DFT results

compound & system & functional & remark & O–Si bond length [angstrom] & O(surface)-Si(adsorbate) bond distance [angstrom] \\
\hline
α-cristobalite SiO$_2$(101) surface with 4.9 single silanol groups per nm² & surface O atom (bonded to Si, and to Si of the adsorbate; 0.1 Å above the adsorbate-free surface's top heavy atom) beside the adsorbed product of the step O-SiH(NMe2)2* → O-SiH(NMeCH2)* + HNMe2 (earlier: SiH(NMe2)3 binds at O-H and loses NMe2 as HNMe2), coverage 0.61 per nm² & r2SCAN+rVV10 & the product may have lower forms & 1.61 & 1.60 \\